First-principles data

crystal & case & method & remark & result \\
\hline
uncovered, distorted (100) face of TaN in its cubic phase & Si atom (bonded to 3 H and N, and to N of the surface) of intact adsorbed trisilylamine, surface coverage 0.65 nm⁻² & r2SCAN ΔSCF on r2SCAN+rVV10 geometries & its lab check passed, but had no case like this; the thin slab distorts; the surface is metastable, as it has a lower form; the slab is probably too thin, so it may be 0.4 eV off; at best metastable, as a reacted form is lower; a bond of the surface opens & Si 2p3/2 BE (vs. EF, one-point calibration to experiment) 101.96 eV \\
bare Si0.5Ge0.5(100) in the p(2×2) buckled-dimer reconstruction & Si atom (bonded to 3 C and Cl) of intact adsorbed SiMe3Cl, surface coverage 0.82 nm⁻² & PBEsol ΔSCF on r2SCAN+rVV10 geometries & its lab check passed, but had no case like this; one random arrangement of the alloy; at best metastable, as a reacted form is lower & Si 2p3/2 BE (vs. E_vac of the adsorbate-free surface, one-point calibration to experiment) 106.63 eV; ΔBE(Si 2p3/2) vs. the substrate peak 2.34 eV \\
β-Si3N4(0001) with 6.0 NH2 and 6.0 NH per nm² & Si atom (in a molecule with no bond to the surface; bonded to 3 O and C) of intact adsorbed Si(nPr)(OMe)3, coverage 0.67 per nm² & r2SCAN ΔSCF on r2SCAN+rVV10 geometries & its lab check passed, but had no case like this & Si 2p3/2 BE (vs. E_vac of the adsorbate-free surface, one-point calibration to experiment) 106.65 eV; ΔBE(Si 2p3/2) vs. the substrate peak 1.98 eV; initial-state contribution to the substrate-referenced silicon 2p3/2 binding-energy shift 1.10 eV; final-state component of the Si 2p3/2 CLS (referenced to the substrate line) 0.88 eV \\
(2×1)-reconstructed Si(100) surface with each dimer atom capped by one H & surface Si atom (bonded to 3 Si, and to V of the adsorbate; level with the adsorbate-free surface's top heavy atom) beside the adsorbed product of the step Si-H* + VO(OiPr)3 → Si-VO(OiPr)2* + iPrOH, surface coverage 0.85 nm⁻² & HSE06 ΔSCF on r2SCAN+rVV10 geometries & its lab check passed, but had no case like this; the product may have lower forms & Si 2p3/2 BE (vs. E_vac of the adsorbate-free surface, one-point calibration to experiment) 103.82 eV; ΔBE(Si 2p3/2) vs. the substrate peak -0.09 eV \\
bare Cu2O(111) & Si atom (bonded to 2 N and 2 C) of intact adsorbed SiMe2(NMe2)2, coverage 0.81 per nm² & r2SCAN ΔSCF on r2SCAN+rVV10 geometries & its lab check passed, but had no case like this; another termination may be more stable; the surface is metastable, as it has a lower form & Si 2p3/2 BE (vs. E_vac of the adsorbate-free surface, one-point calibration to experiment) 106.65 eV \\
dried amorphous SiO2 surface with strained, exposed Si and a free OH density of 1.4 nm⁻² & Si atom (bonded to 4 O) of intact adsorbed Si(OEt)4, surface coverage 0.69 nm⁻² & PBEsol ΔSCF on r2SCAN+rVV10 geometries & its lab check passed, but had no case like this; one small patch, and a learned potential made the glass; the surface is metastable, as it has a lower form; at best metastable, as a reacted form is lower & Si 2p3/2 BE (vs. E_vac of the adsorbate-free surface, one-point calibration to experiment) 108.79 eV; ΔBE(Si 2p3/2) vs. the substrate peak 0.22 eV \\
bare C54-TiSi2(001) & surface Si atom (bonded to 2 Si and 3 Ti, and to C of the adsorbate; level with the adsorbate-free surface's top heavy atom) beside intact adsorbed COS, coverage 0.64 per nm² & RPBE ΔSCF on r2SCAN+rVV10 geometries & its lab check passed, but had no case like this; the thin slab distorts; the surface is metastable, as it has a lower form; partly dissociated, with a bond stretched by over 18% & Si 2p3/2 BE (vs. EF, one-point calibration to experiment) 99.46 eV; ΔBE(Si 2p3/2) vs. the substrate peak 0.38 eV \\
bare (110) face of In0.5Ga0.5As & Si atom (in Cl5Si2; bonded to 3 Cl and Si) of reacted Si2Cl6 (split into Cl5Si2 (on As) and Cl (on Ga)), surface coverage 0.69 nm⁻² & PBEsol ΔSCF on r2SCAN+rVV10 geometries & its lab check passed, but had no case like this; the alloy is an ordered stand-in; other products may be lower & Si 2p3/2 BE (vs. E_vac of the adsorbate-free surface, one-point calibration to experiment) 107.61 eV \\